Relaxed structures from a DFT study of N on As's site at the As core of the 30° Shockley partial in GaAs (F-43m)

They can include metastable forms and reference structures, such as a clean host or a free molecule. Learned potentials proposed many of the starting structures, and made any amorphous part.

The defect in the dipole's cell (As287Ga288N), relaxed in r2SCAN:
576
Lattice="21.4436 -19.6645 0.9696 20.3312 19.6645 -0.8532 0 0 16.0337" pbc="T T T"
As 12.492 9.407 -0.365
Ga 28.722 10.234 -0.283
As 17.184 6.132 -0.185
As 24.148 6.124 -0.152
Ga 19.508 6.941 -0.152
Ga 26.455 6.94 -0.205
As 19.486 9.396 -0.164
As 26.425 9.394 -0.207
Ga 14.826 10.214 -0.237
Ga 21.805 10.214 -0.157
As 14.856 12.675 -0.207
Ga 17.225 3.681 -0.11
Ga 24.213 3.67 -0.099
As 21.812 12.671 -0.12
Ga 17.188 13.488 -0.132
Ga 24.123 13.498 -0.146
As 24.156 15.959 -0.068
Ga 22.025 0.395 0.043
As 17.254 15.943 -0.046
Ga 19.586 16.778 -0.018
As 12.965 -0.448 0.142
Ga 15.209 0.419 0.054
Ga 26.863 -2.861 0.234
Ga 12.987 -2.907 0.296
As 31.644 -3.59 0.394
Ga 10.723 -6.268 0.492
Ga 31.624 -6.073 0.494
As 10.745 -3.849 0.513
As 8.391 -6.993 0.602
Ga 6.114 -2.825 0.754
Ga 34.001 -2.809 0.861
As 6.182 -0.329 0.948
Ga 3.914 0.456 0.981
As 41.23 -0.424 1.101
Ga 38.939 0.411 1.161
As 34.165 -0.365 1.279
As 4.298 2.883 1.251
As 6.666 6.064 1.425
Ga 6.741 3.577 1.546
Ga 34.493 3.749 1.506
As 34.527 6.192 1.537
Ga 8.974 6.931 1.557
Ga 11.325 10.245 1.616
As 11.31 2.794 1.701
As 32.192 2.997 1.675
As 13.666 6.124 1.713
Ga 29.907 7.001 1.674
As 29.889 9.442 1.698
As 9.539 -0.523 1.812
Ga 13.662 3.674 1.822
Ga 27.678 3.679 1.849
As 27.62 6.137 1.79
Ga 16.002 6.938 1.804
As 15.991 9.395 1.782
As 22.96 9.392 1.843
Ga 18.319 10.209 1.838
Ga 25.269 10.208 1.806
As 25.264 12.662 1.839
As 18.419 2.855 1.907
As 25.38 2.855 1.908
Ga 20.736 3.669 1.917
As 20.674 6.122 1.86
Ga 22.988 6.937 1.852
As 18.338 12.666 1.874
Ga 20.659 13.488 1.894
As 23.219 -0.424 2.046
As 30.044 -0.409 1.954
Ga 25.52 0.401 2.007
As 20.711 15.942 1.979
Ga 23.025 16.779 1.961
As 16.274 -0.416 2.112
Ga 11.763 0.39 2.077
Ga 18.572 0.406 2.068
As 18.738 -16.789 2.208
Ga 21.051 -15.959 2.174
As 21.044 -3.688 2.189
Ga 16.41 -2.868 2.218
Ga 23.358 -2.876 2.189
As 21.11 -13.504 2.252
Ga 16.5 -12.669 2.313
Ga 23.43 -12.687 2.266
As 16.503 -10.219 2.337
As 23.452 -10.231 2.288
Ga 18.812 -9.406 2.291
Ga 25.779 -9.426 2.33
As 18.79 -6.954 2.275
As 25.771 -6.968 2.303
Ga 21.103 -6.141 2.256
As 14.117 -3.701 2.312
As 28.053 -3.682 2.282
Ga 30.374 -2.823 2.319
Ga 14.157 -6.154 2.356
Ga 28.095 -6.139 2.375
Ga 9.533 -2.94 2.44
Ga 32.172 0.656 2.376
As 30.447 -10.261 2.479
Ga 11.874 -9.433 2.471
As 11.86 -6.987 2.504
As 32.793 -6.942 2.535
Ga 7.234 -6.195 2.621
As 7.255 -3.745 2.673
Ga 35.134 -6.154 2.756
As 35.192 -3.695 2.843
Ga 7.533 0.788 2.831
Ga 37.548 -2.891 2.938
As 2.834 -0.426 2.977
Ga 0.552 0.42 3.039
As 37.794 -0.437 3.147
Ga 35.51 0.367 3.245
N 7.74 2.827 3.225
As 35.622 2.857 3.461
Ga 9.736 3.466 3.479
As 10.082 5.981 3.573
Ga 33.378 6.993 3.563
As 12.465 9.359 3.646
Ga 31.084 3.849 3.69
As 31.049 6.265 3.681
Ga 12.442 6.862 3.692
Ga 28.734 10.231 3.723
As 14.901 2.847 3.834
As 28.841 2.862 3.841
As 17.18 6.122 3.822
Ga 26.462 6.95 3.8
As 19.489 9.394 3.842
As 26.43 9.404 3.799
Ga 14.803 10.193 3.773
As 14.836 12.664 3.804
As 21.911 2.851 3.93
Ga 17.233 3.668 3.888
Ga 24.216 3.67 3.907
As 24.156 6.125 3.853
Ga 19.506 6.938 3.856
Ga 21.808 10.217 3.851
As 21.825 12.677 3.885
Ga 17.171 13.478 3.881
Ga 24.141 13.51 3.86
As 24.208 15.978 3.928
Ga 22.06 0.4 4.04
Ga 28.914 0.38 3.979
As 17.232 15.937 3.974
Ga 19.562 16.771 3.996
As 19.765 -0.419 4.062
As 26.628 -0.424 4.056
Ga 15.049 0.404 4.085
As 22.189 -16.783 4.172
Ga 17.585 -15.964 4.232
Ga 24.515 -15.955 4.174
As 17.578 -3.69 4.219
As 24.533 -3.699 4.218
Ga 19.88 -2.871 4.185
As 12.727 -0.433 4.205
As 17.641 -13.505 4.3
As 24.592 -13.499 4.267
Ga 19.951 -12.684 4.264
Ga 26.928 -12.688 4.338
As 19.966 -10.228 4.293
As 26.954 -10.229 4.349
Ga 22.283 -9.413 4.289
As 15.328 -6.962 4.345
As 22.267 -6.959 4.271
Ga 24.59 -6.153 4.293
Ga 17.632 -6.142 4.281
Ga 12.941 -2.878 4.304
Ga 26.85 -2.869 4.251
As 13.048 -10.235 4.441
Ga 15.349 -9.41 4.354
As 29.299 -6.936 4.406
As 31.661 -3.585 4.398
Ga 29.286 -9.409 4.456
Ga 10.668 -6.125 4.492
Ga 31.63 -6.069 4.498
As 10.633 -3.642 4.511
As 8.383 -6.982 4.611
Ga 6.202 -2.839 4.697
As 6.459 -0.338 4.804
Ga 34.042 -2.845 4.853
Ga 4.097 0.429 4.926
Ga 32.257 0.651 4.861
Ga 6.766 3.543 4.936
As 41.155 -0.427 5.13
As 4.338 2.872 5.132
Ga 38.869 0.415 5.204
As 34.381 -0.431 5.275
As 6.671 6.043 5.309
Ga 34.514 3.755 5.487
As 34.535 6.197 5.547
Ga 8.97 6.916 5.535
As 11.266 2.757 5.615
As 32.23 2.978 5.64
Ga 11.323 10.245 5.619
As 13.649 6.087 5.725
Ga 29.901 7.009 5.712
As 29.887 9.448 5.718
Ga 13.639 3.62 5.773
Ga 27.669 3.684 5.828
As 27.615 6.141 5.799
Ga 15.987 6.92 5.806
As 15.986 9.382 5.786
Ga 18.316 10.201 5.842
Ga 25.267 10.203 5.814
As 30.244 -0.351 5.948
As 18.425 2.854 5.908
As 25.373 2.855 5.918
Ga 20.74 3.668 5.923
As 20.676 6.121 5.865
Ga 22.989 6.935 5.856
As 22.958 9.389 5.85
As 18.341 12.66 5.877
As 25.256 12.655 5.851
Ga 20.663 13.487 5.896
Ga 23.044 16.787 5.948
Ga 18.589 0.405 6.039
Ga 25.482 0.4 6.046
As 20.726 15.944 5.973
As 16.298 -0.422 6.06
As 23.192 -0.427 6.073
As 18.725 -16.787 6.223
Ga 21.042 -15.956 6.187
As 21.04 -3.689 6.205
Ga 16.409 -2.873 6.212
Ga 23.353 -2.878 6.203
As 21.105 -13.5 6.26
Ga 16.505 -12.665 6.321
Ga 23.425 -12.678 6.263
As 23.452 -10.223 6.296
Ga 18.812 -9.405 6.304
Ga 25.781 -9.416 6.342
As 18.788 -6.953 6.29
As 25.779 -6.956 6.314
Ga 21.1 -6.142 6.27
As 14.117 -3.708 6.289
As 28.076 -3.662 6.287
Ga 30.402 -2.785 6.317
Ga 11.602 0.399 6.276
As 16.503 -10.216 6.351
Ga 11.874 -9.437 6.445
As 11.861 -6.994 6.442
Ga 14.16 -6.16 6.35
Ga 28.106 -6.124 6.382
As 30.448 -10.272 6.481
As 32.789 -6.942 6.542
Ga 7.22 -6.189 6.631
Ga 9.526 -3.005 6.643
As 7.219 -3.74 6.708
Ga 35.128 -6.152 6.774
As 35.176 -3.692 6.877
As 2.888 -0.41 6.909
Ga 37.528 -2.88 6.958
Ga 0.595 0.422 6.986
Ga 7.357 0.448 6.969
As 37.709 -0.419 7.203
As 7.767 2.865 7.177
As 9.512 -0.619 7.274
Ga 35.414 0.445 7.335
As 35.606 2.904 7.483
Ga 10.148 3.58 7.595
As 10.147 6.066 7.584
Ga 33.371 6.999 7.571
Ga 31.087 3.732 7.678
As 31.068 6.186 7.681
Ga 12.473 6.926 7.699
As 12.491 9.401 7.65
Ga 28.717 10.236 7.731
As 14.909 2.847 7.823
As 28.813 2.886 7.841
As 17.182 6.127 7.826
Ga 26.454 6.939 7.812
As 26.423 9.392 7.809
Ga 14.825 10.211 7.78
As 14.856 12.673 7.808
Ga 29 0.44 7.912
As 21.907 2.848 7.941
Ga 17.231 3.676 7.882
Ga 24.213 3.669 7.917
As 24.147 6.122 7.864
Ga 19.506 6.937 7.861
As 19.483 9.391 7.85
Ga 21.801 10.207 7.858
As 21.804 12.663 7.895
Ga 17.188 13.487 7.883
Ga 24.114 13.483 7.869
As 24.141 15.938 7.943
As 26.7 -0.411 8.032
As 17.258 15.944 7.969
Ga 19.59 16.78 7.996
As 22.243 -16.784 8.149
Ga 24.592 -15.957 8.143
As 19.721 -0.417 8.081
Ga 15.204 0.414 8.067
Ga 22.024 0.395 8.061
Ga 17.587 -15.958 8.248
As 17.56 -3.686 8.231
As 24.543 -3.691 8.226
Ga 19.865 -2.869 8.195
As 12.96 -0.455 8.154
As 17.642 -13.5 8.312
As 24.598 -13.507 8.254
Ga 26.944 -12.755 8.295
Ga 19.953 -12.683 8.275
As 26.965 -10.273 8.336
As 19.97 -10.227 8.303
Ga 22.287 -9.412 8.298
As 22.274 -6.957 8.28
Ga 17.619 -6.14 8.293
Ga 24.596 -6.147 8.302
Ga 12.984 -2.914 8.308
Ga 26.862 -2.86 8.252
Ga 15.337 -9.41 8.365
As 15.311 -6.957 8.357
As 29.296 -6.946 8.413
As 31.645 -3.589 8.409
As 13.025 -10.214 8.452
Ga 29.285 -9.422 8.458
Ga 10.727 -6.302 8.496
Ga 31.624 -6.073 8.508
As 10.757 -3.895 8.509
As 8.385 -6.991 8.612
Ga 6.104 -2.89 8.744
Ga 34.002 -2.809 8.877
As 6.146 -0.418 8.893
Ga 3.908 0.444 8.984
As 41.236 -0.421 9.113
Ga 38.944 0.412 9.174
As 4.237 2.884 9.209
Ga 6.593 3.688 9.225
As 34.166 -0.365 9.297
As 6.646 6.137 9.373
Ga 34.495 3.751 9.526
As 34.527 6.195 9.557
Ga 8.991 6.924 9.556
Ga 11.329 10.253 9.628
As 11.421 2.806 9.68
As 32.194 2.998 9.694
As 13.683 6.128 9.728
Ga 29.904 7.005 9.691
As 29.885 9.447 9.714
As 9.584 -0.622 9.796
Ga 13.734 3.671 9.802
As 27.618 6.138 9.808
Ga 16.01 6.944 9.817
As 15.999 9.401 9.798
Ga 25.267 10.205 9.822
As 18.416 2.856 9.915
As 25.377 2.855 9.927
Ga 20.732 3.668 9.93
Ga 27.676 3.679 9.867
As 20.672 6.121 9.875
Ga 22.986 6.935 9.868
As 22.957 9.389 9.859
Ga 18.324 10.213 9.853
As 18.341 12.669 9.891
As 25.261 12.657 9.855
Ga 20.66 13.489 9.911
As 30.044 -0.409 9.97
Ga 25.518 0.401 10.025
As 20.714 15.945 9.995
Ga 23.03 16.778 9.977
As 16.271 -0.414 10.128
As 23.218 -0.425 10.065
Ga 11.767 0.398 10.093
Ga 18.569 0.408 10.083
As 18.756 -16.789 10.218
Ga 21.076 -15.961 10.177
As 21.043 -3.688 10.209
Ga 16.406 -2.867 10.235
Ga 23.357 -2.878 10.21
As 21.117 -13.507 10.263
Ga 16.501 -12.668 10.332
Ga 23.438 -12.693 10.271
As 23.457 -10.237 10.301
Ga 18.813 -9.407 10.311
Ga 25.788 -9.443 10.335
As 18.79 -6.954 10.294
As 25.776 -6.98 10.316
Ga 21.103 -6.142 10.276
As 14.113 -3.701 10.328
As 28.054 -3.685 10.298
Ga 30.374 -2.824 10.335
As 16.503 -10.218 10.356
Ga 14.152 -6.154 10.374
Ga 28.096 -6.142 10.39
Ga 9.558 -3.006 10.441
Ga 32.172 0.655 10.393
As 30.452 -10.264 10.492
Ga 11.872 -9.434 10.491
As 11.856 -6.99 10.525
As 32.796 -6.936 10.549
Ga 7.231 -6.192 10.638
As 7.25 -3.748 10.695
Ga 35.138 -6.15 10.771
Ga 7.502 0.42 10.78
As 35.196 -3.691 10.858
Ga 37.553 -2.888 10.953
As 2.84 -0.422 10.995
Ga 0.556 0.42 11.054
As 37.799 -0.434 11.163
Ga 35.514 0.368 11.26
As 7.794 2.835 11.268
As 35.633 2.858 11.477
Ga 10.167 3.588 11.604
As 10.164 6.072 11.6
Ga 33.377 6.997 11.583
Ga 31.084 3.85 11.707
As 31.048 6.267 11.698
Ga 12.491 6.932 11.707
As 12.495 9.406 11.661
Ga 28.731 10.237 11.742
As 17.184 6.126 11.838
Ga 26.46 6.951 11.818
As 26.428 9.404 11.817
Ga 14.826 10.221 11.79
As 14.849 12.684 11.821
As 14.92 2.856 11.854
As 21.903 2.853 11.949
As 28.84 2.862 11.858
Ga 17.245 3.671 11.906
Ga 24.21 3.67 11.925
As 24.153 6.126 11.871
Ga 19.506 6.938 11.872
As 19.488 9.394 11.86
Ga 21.806 10.212 11.868
As 21.818 12.67 11.903
Ga 17.181 13.49 11.898
Ga 24.131 13.493 11.877
Ga 28.914 0.379 11.995
As 17.24 15.946 11.991
As 24.186 15.953 11.951
Ga 19.569 16.778 12.014
As 19.762 -0.417 12.079
As 26.627 -0.426 12.072
Ga 15.053 0.413 12.104
Ga 22.057 0.401 12.057
As 22.202 -16.784 12.188
Ga 17.601 -15.965 12.246
Ga 24.531 -15.953 12.197
As 17.575 -3.688 12.237
As 24.536 -3.709 12.235
Ga 19.877 -2.869 12.202
As 12.73 -0.431 12.219
As 17.648 -13.506 12.316
As 24.592 -13.502 12.283
Ga 19.96 -12.69 12.281
Ga 26.924 -12.699 12.345
As 19.972 -10.233 12.309
Ga 22.291 -9.421 12.306
As 22.27 -6.966 12.288
Ga 24.596 -6.168 12.311
Ga 17.63 -6.14 12.299
Ga 12.938 -2.879 12.323
Ga 26.85 -2.872 12.268
As 26.959 -10.238 12.365
Ga 15.348 -9.409 12.372
As 15.325 -6.96 12.363
As 29.301 -6.939 12.421
As 31.662 -3.584 12.414
As 13.045 -10.23 12.464
Ga 29.291 -9.413 12.47
Ga 10.666 -6.127 12.519
Ga 31.631 -6.068 12.514
As 10.633 -3.646 12.54
As 8.378 -6.976 12.633
Ga 6.173 -2.889 12.751
Ga 34.044 -2.844 12.869
As 6.423 -0.426 12.854
Ga 32.258 0.651 12.877
Ga 4.097 0.417 12.96
As 41.164 -0.422 13.15
Ga 38.875 0.415 13.222
As 4.262 2.871 13.223
As 34.383 -0.429 13.29
Ga 6.604 3.675 13.315
As 6.659 6.13 13.385
Ga 34.517 3.754 13.5
As 34.537 6.196 13.562
Ga 8.997 6.928 13.57
Ga 11.329 10.257 13.637
As 11.381 2.792 13.708
As 32.232 2.978 13.653
As 13.672 6.116 13.744
Ga 29.9 7.011 13.728
As 29.886 9.45 13.735
Ga 13.714 3.653 13.823
Ga 27.667 3.684 13.844
As 27.614 6.142 13.816
Ga 16.003 6.937 13.826
As 15.996 9.396 13.804
Ga 25.268 10.205 13.834
As 18.416 2.859 13.938
As 25.371 2.855 13.934
Ga 20.734 3.67 13.946
As 20.675 6.123 13.884
Ga 22.989 6.936 13.875
As 22.959 9.39 13.868
Ga 18.324 10.209 13.861
As 18.345 12.666 13.896
As 25.258 12.658 13.871
Ga 20.665 13.49 13.915
As 30.244 -0.353 13.964
As 20.725 15.946 13.994
Ga 23.041 16.788 13.975
As 16.298 -0.417 14.079
As 23.192 -0.428 14.089
Ga 18.589 0.41 14.058
Ga 25.482 0.4 14.062
As 18.737 -16.786 14.243
Ga 21.061 -15.96 14.214
As 21.041 -3.691 14.22
Ga 16.408 -2.869 14.231
Ga 23.354 -2.881 14.217
As 21.112 -13.505 14.281
Ga 16.508 -12.667 14.336
Ga 23.433 -12.687 14.292
As 23.458 -10.232 14.318
Ga 18.815 -9.407 14.318
As 18.789 -6.954 14.305
As 25.784 -6.973 14.336
Ga 21.102 -6.144 14.285
As 14.115 -3.703 14.309
As 28.077 -3.665 14.303
Ga 30.403 -2.787 14.334
Ga 11.619 0.398 14.291
As 16.505 -10.217 14.366
Ga 25.791 -9.439 14.371
Ga 14.159 -6.155 14.369
Ga 28.107 -6.128 14.399
As 30.454 -10.261 14.502
Ga 11.871 -9.427 14.469
As 11.857 -6.981 14.473
As 32.791 -6.933 14.56
Ga 7.224 -6.184 14.665
Ga 9.52 -2.971 14.669
Ga 35.131 -6.146 14.792
As 7.221 -3.737 14.758
As 35.178 -3.687 14.895
As 2.888 -0.411 14.942
Ga 37.529 -2.877 14.975
Ga 0.595 0.422 15.016
Ga 7.341 0.456 14.992
As 37.711 -0.417 15.219
As 9.51 -0.573 15.301
Ga 35.414 0.444 15.351
As 7.76 2.861 15.397
As 35.606 2.903 15.497
Ga 10.144 3.595 15.626
As 10.149 6.08 15.619
Ga 33.371 6.998 15.586
Ga 31.087 3.731 15.692
As 31.069 6.185 15.695
Ga 12.475 6.935 15.714
Ga 29 0.44 15.928
As 14.896 2.854 15.886
As 28.814 2.886 15.855
As 26.7 -0.412 16.048
As 21.907 2.849 15.96
As 19.722 -0.417 16.097
As 22.231 -16.785 16.205
Ga 24.578 -15.964 16.228
As 17.561 -3.686 16.246
As 24.544 -3.692 16.24
Ga 19.867 -2.869 16.21
Ga 17.586 -15.959 16.263
As 17.642 -13.501 16.328
As 24.598 -13.512 16.295
Ga 19.954 -12.684 16.293
As 19.971 -10.228 16.318
Ga 22.288 -9.413 16.316
As 22.274 -6.958 16.295
Ga 17.62 -6.14 16.308
Ga 24.597 -6.148 16.316
Ga 26.944 -12.763 16.38
As 26.966 -10.28 16.392
Ga 15.338 -9.41 16.379
As 15.312 -6.958 16.373
As 29.295 -6.944 16.433
As 13.027 -10.215 16.468
Ga 29.285 -9.42 16.481
